Calculated properties

Crystal; Symmetry; System; Functional; Remark; Result
Ca3LaSe4; Cmmm; -2.25% uniaxial strain along [010]; r2SCAN meta-GGA; -; calculated band gap 0.00 eV
Sr2SnF8; C2/m; -; PET-MAD-S 1.6+D3(BJ) (machine-learned potential); without LO-TO splitting; highest Γ-point phonon frequency 619 cm⁻¹